Calculated properties

Q: What does r2SCAN+rVV10 give for ethanethiol adsorbed on amorphous Si3N4 film surface with NH2 and NH site densities of 4.3 and 4.3 nm⁻², respectively (1.16 nm² surface unit cell) (remark: one patch of a glass that a learned potential made; the slab has a lower form)?
A: The supercell dipole moment change due to adsorption, positive when the positive end points to the vacuum is -0.14 e Å, the ZPE correction to E_ads is 0.04 eV and the molar entropy of adsorption (harmonic) at 250 °C and 1 bar is -158 J/(mol K).

Q: What does DFT-r2SCAN give for HfO2:Mg (Pca2₁, 3.12% cation-site substitution, 1.56% of O sites vacant for charge balance) ((001)-oriented film at +1% epitaxial strain, biaxial, one Hf31MgO63 special quasirandom structure, uniform switching in which polar layers become spacers and vice versa) (remark: not checked against measurements)?
A: The ferroelectric switching energy barrier is 32.1 meV per formula unit, the energy difference between the reversed and initial states at fixed dopant positions is 13.9 meV per formula unit and the Ps = ΔP/2 along the c axis is 45.6 μC/cm2.

Q: What does PBE0-D3(BJ) give for the gas-phase reaction Ge(SiCl3)Cl3 → GeCl3 + SiCl3?
A: The bond dissociation enthalpy, ΔH_298 is 272.4 kJ/mol and the entropy change of the reaction at 298 K and 1 bar is 188 J/(mol K).

Q: What does DFT-r2SCAN give for an In atom (bonded to 4 O and 1 H; to 6 O without the defect; 2.01 Å from the defect) at an O vacancy holding two H (charge 0; as two H on metals; the missing O was bonded to 3 In and 1 Zn; nearest metals Zn at 1.9 Å, In at 2.2 Å, In at 2.2 Å, In at 2.3 Å and Zn at 3.0 Å) in amorphous InGaZnO4 (remark: not checked against measurements; a learned potential made the glass; with the core hole its sign may differ)?
A: The In 1s binding energy shift without final-state effects, relative to the In average in the defect-free film is 0.28 eV and the change in the atom's initial-state In 1s binding energy on introducing the defect is 0.25 eV.